At the r2SCAN level, CrPd₄ in I4/m, #87 (remark: not the ground state) shows a net magnetization of 0.7 μB per atom.
According to PBEsol, Zr2N2O in I4/mmm has a mean atomic volume of 18 A^3/atom.